Simulation summary

| compound | space group | system | method | remark | result |
|---|---|---|---|---|---|
| zinc-blende ZnSe | F-43m | Sn at the Se position, neutral defect with 2 unpaired electrons, concentration 1 × 10²⁰ cm⁻³ | r²SCAN + T-matrix and Boltzmann transport | this method missed its lab check; leaves out scattering by the defect's spin or reorientation; rough, as its electronic state depends on the k-points; rough, as a distortion around the defect is nearly unstable | mode-averaged phonon scattering rate at 0.5 THz due solely to defect-induced mass disorder 0.0067 ns⁻¹; mode-averaged phonon scattering rate at 1 THz due solely to defect-induced mass disorder 0.15 ns⁻¹; mode-averaged phonon scattering rate at 1.5 THz due solely to defect-induced mass disorder 1.6 ns⁻¹; mode-averaged phonon scattering rate at 2 THz due solely to defect-induced mass disorder 5.4 ns⁻¹; mode-averaged phonon scattering rate at 3 THz due solely to defect-induced mass disorder 3.0 ns⁻¹ |
| rhombohedral indium gallium zinc oxide | R3m | H at the O position, ordered crystal model, O site in a 1 Ga/3 Zn coordination shell, defect charge q = +1, N_def = 1×10^20 cm^-3, phonon-electron scattering omitted | r²SCAN + T-matrix and Boltzmann transport | this method missed its lab check on dopants that give free carriers; the real, disordered material conducts heat much less well | mode-averaged phonon scattering rate at 1.5 THz due solely to defect-induced mass disorder 0.023 ns⁻¹ |
| zinc-blende InAs | F-43m | Br on As's site, charge +2, no free-carrier scattering, 1e20 defects/cm³ | HSE06 (partly with r²SCAN force constants) + T-matrix and Boltzmann transport | the same calculation in r2SCAN missed its lab check on dopants that give free carriers | mode-averaged phonon scattering rate at 0.5 THz due solely to defect-induced mass disorder 0.00011 ns⁻¹; mode-averaged phonon scattering rate at 1 THz due solely to defect-induced mass disorder 0.0025 ns⁻¹; mode-averaged phonon scattering rate at 1.5 THz due solely to defect-induced mass disorder 0.036 ns⁻¹; mode-averaged phonon scattering rate at 2 THz due solely to defect-induced mass disorder 0.043 ns⁻¹ |
| zinc-blende AlP | F-43m | B on P's site, neutral, 2 unpaired electrons, 1e20 defects/cm³ | HSE06 (partly with r²SCAN force constants) + T-matrix and Boltzmann transport | the same calculation in r2SCAN missed its lab check; leaves out scattering by the defect's spin or reorientation; rough, as its electronic state depends on the k-points; rough, as an atom is too loosely held to be harmonic | mode-averaged phonon scattering rate at 1 THz due solely to defect-induced mass disorder 0.018 ns⁻¹; mode-averaged phonon scattering rate at 1.5 THz due solely to defect-induced mass disorder 0.095 ns⁻¹; mode-averaged phonon scattering rate at 2 THz due solely to defect-induced mass disorder 0.32 ns⁻¹; mode-averaged phonon scattering rate at 3 THz due solely to defect-induced mass disorder 2.0 ns⁻¹; mode-averaged phonon scattering rate at 4 THz due solely to defect-induced mass disorder 9.3 ns⁻¹; mode-averaged phonon scattering rate at 6 THz due solely to defect-induced mass disorder 29 ns⁻¹ |
| 4H-SiC | P63mc | Fe on Si's site, 4H polytype, hexagonal (h) Si site, charge +2, 2 unpaired electrons, no free-carrier scattering, 1e20 defects/cm³ | PBEsol (partly with r²SCAN force constants) + T-matrix and Boltzmann transport | the same calculation in r2SCAN missed its lab check on dopants that give free carriers; leaves out scattering by the defect's spin or reorientation; from a small supercell, whose images affect the defect strongly; sensitive to a small gap between the defect's levels | mode-averaged phonon scattering rate at 2 THz due solely to defect-induced mass disorder 0.088 ns⁻¹; mode-averaged phonon scattering rate at 3 THz due solely to defect-induced mass disorder 0.53 ns⁻¹; mode-averaged phonon scattering rate at 4 THz due solely to defect-induced mass disorder 2.2 ns⁻¹; mode-averaged phonon scattering rate at 6 THz due solely to defect-induced mass disorder 30 ns⁻¹; mode-averaged phonon scattering rate at 8 THz due solely to defect-induced mass disorder 84 ns⁻¹; mode-averaged phonon scattering rate at 12 THz due solely to defect-induced mass disorder 40 ns⁻¹ |
| ZnTe | F-43m | Al on Zn's site, charge +1, no free-carrier scattering, 1e20 defects/cm³ | PBEsol (partly with r²SCAN force constants) + T-matrix and Boltzmann transport | the same calculation in r2SCAN missed its lab check on dopants that give free carriers | mode-averaged phonon scattering rate at 0.5 THz due solely to defect-induced mass disorder 0.0090 ns⁻¹; mode-averaged phonon scattering rate at 1 THz due solely to defect-induced mass disorder 0.23 ns⁻¹; mode-averaged phonon scattering rate at 1.5 THz due solely to defect-induced mass disorder 3.3 ns⁻¹; mode-averaged phonon scattering rate at 2 THz due solely to defect-induced mass disorder 8.9 ns⁻¹ |
| rutile tin dioxide | P4_2/mnm | Co at the Sn position, neutral charge state, 1 unpaired electron, defect concentration 1 × 10²⁰ cm⁻³ | HSE06 (partly with r²SCAN force constants) + T-matrix and Boltzmann transport | the same calculation in r2SCAN missed its lab check; leaves out scattering by the defect's spin or reorientation | mode-averaged phonon scattering rate at 1.5 THz due solely to defect-induced mass disorder 0.19 ns⁻¹; mode-averaged phonon scattering rate at 2 THz due solely to defect-induced mass disorder 0.65 ns⁻¹; mode-averaged phonon scattering rate at 3 THz due solely to defect-induced mass disorder 4.1 ns⁻¹; mode-averaged phonon scattering rate at 4 THz due solely to defect-induced mass disorder 20 ns⁻¹; mode-averaged phonon scattering rate at 6 THz due solely to defect-induced mass disorder 40 ns⁻¹; mode-averaged phonon scattering rate at 8 THz due solely to defect-induced mass disorder 29 ns⁻¹ |
| wurtzite aluminum nitride | - | Au at the Al position, neutral defect with 2 unpaired electrons, concentration 1 × 10²⁰ cm⁻³ | PBEsol (partly with r²SCAN force constants) + T-matrix and Boltzmann transport | the same calculation in r2SCAN missed its lab check; leaves out scattering by the defect's spin or reorientation; rough, as its electronic state depends on the k-points; sensitive to a small gap between the defect's levels | mode-averaged phonon scattering rate at 2 THz due solely to defect-induced mass disorder 11 ns⁻¹; mode-averaged phonon scattering rate at 3 THz due solely to defect-induced mass disorder 280 ns⁻¹; mode-averaged phonon scattering rate at 4 THz due solely to defect-induced mass disorder 370 ns⁻¹; mode-averaged phonon scattering rate at 6 THz due solely to defect-induced mass disorder 69 ns⁻¹; mode-averaged phonon scattering rate at 8 THz due solely to defect-induced mass disorder 65 ns⁻¹; mode-averaged phonon scattering rate at 12 THz due solely to defect-induced mass disorder 73 ns⁻¹ |
| monoclinic zirconium dioxide | - | As at the O position, O_3c site, defect charge +5, As relaxed to an interstitial-like position next to the vacated site, n_def = 1×10²⁰ cm⁻³, without scattering by free carriers | HSE06 (partly with r²SCAN force constants) + T-matrix and Boltzmann transport | the same calculation in r2SCAN missed its lab check on dopants that give free carriers; the host's anharmonic force constants fit less well than usual | mode-averaged phonon scattering rate at 1.5 THz due solely to defect-induced mass disorder 0.32 ns⁻¹; mode-averaged phonon scattering rate at 2 THz due solely to defect-induced mass disorder 1.7 ns⁻¹; mode-averaged phonon scattering rate at 3 THz due solely to defect-induced mass disorder 50 ns⁻¹; mode-averaged phonon scattering rate at 4 THz due solely to defect-induced mass disorder 33 ns⁻¹; mode-averaged phonon scattering rate at 6 THz due solely to defect-induced mass disorder 38 ns⁻¹; mode-averaged phonon scattering rate at 8 THz due solely to defect-induced mass disorder 29 ns⁻¹ |
| zinc-blende GeSi | - | Cr at the Ge position, ordered cell, 1 × 10²⁰ defects per cm³, each with charge -1 and 3 unpaired electrons, no phonon scattering by free carriers | PBEsol (partly with r²SCAN force constants) + T-matrix and Boltzmann transport | the same calculation in r2SCAN missed its lab check on dopants that give free carriers; leaves out scattering by the defect's spin or reorientation; rough, as its electronic state depends on the k-points; the real, disordered material conducts heat much less well | mode-averaged phonon scattering rate at 0.5 THz due solely to defect-induced mass disorder 0.00096 ns⁻¹; mode-averaged phonon scattering rate at 1 THz due solely to defect-induced mass disorder 0.016 ns⁻¹; mode-averaged phonon scattering rate at 1.5 THz due solely to defect-induced mass disorder 0.097 ns⁻¹; mode-averaged phonon scattering rate at 2 THz due solely to defect-induced mass disorder 0.48 ns⁻¹; mode-averaged phonon scattering rate at 3 THz due solely to defect-induced mass disorder 7.0 ns⁻¹; mode-averaged phonon scattering rate at 4 THz due solely to defect-induced mass disorder 12 ns⁻¹ |
| α-gallium(III) oxide | - | Cl at the O position, charge +1, defect conc. 1E20 cm-3, w/o free-carrier scattering | PBEsol (partly with r²SCAN force constants) + T-matrix and Boltzmann transport | the same calculation in r2SCAN missed its lab check on dopants that give free carriers | mode-averaged phonon scattering rate at 1.5 THz due solely to defect-induced mass disorder 0.020 ns⁻¹; mode-averaged phonon scattering rate at 2 THz due solely to defect-induced mass disorder 0.063 ns⁻¹; mode-averaged phonon scattering rate at 3 THz due solely to defect-induced mass disorder 0.32 ns⁻¹; mode-averaged phonon scattering rate at 4 THz due solely to defect-induced mass disorder 0.67 ns⁻¹; mode-averaged phonon scattering rate at 6 THz due solely to defect-induced mass disorder 1.2 ns⁻¹; mode-averaged phonon scattering rate at 8 THz due solely to defect-induced mass disorder 12 ns⁻¹ |
| rock-salt magnesium oxide | - | B at the O position, neutral defect with 3 unpaired electrons, concentration 1 × 10²⁰ cm⁻³ | r²SCAN + T-matrix and Boltzmann transport | this method missed its lab check; leaves out scattering by the defect's spin or reorientation | mode-averaged phonon scattering rate at 2 THz due solely to defect-induced mass disorder 0.0037 ns⁻¹; mode-averaged phonon scattering rate at 3 THz due solely to defect-induced mass disorder 0.017 ns⁻¹; mode-averaged phonon scattering rate at 4 THz due solely to defect-induced mass disorder 0.051 ns⁻¹; mode-averaged phonon scattering rate at 6 THz due solely to defect-induced mass disorder 0.20 ns⁻¹; mode-averaged phonon scattering rate at 8 THz due solely to defect-induced mass disorder 0.28 ns⁻¹; mode-averaged phonon scattering rate at 12 THz due solely to defect-induced mass disorder 10 ns⁻¹ |